compound & space group & theory & total magnetic moment per atom [μ_B/atom] \\
\hline
CsYNb2O7 & Amm2 & r²SCAN & 0.00 \\
Ba$_2$ZnO$_2$Cl$_2$ & I4/mmm, No. 139 & r²SCAN & 0.00 \\
cristobalite-type boron arsenate & I$\bar{4}$, No. 82 & r²SCAN+rVV10 & 0.00 \\
SbI3Cl8 & P-1 & r²SCAN+rVV10 & 0.00 \\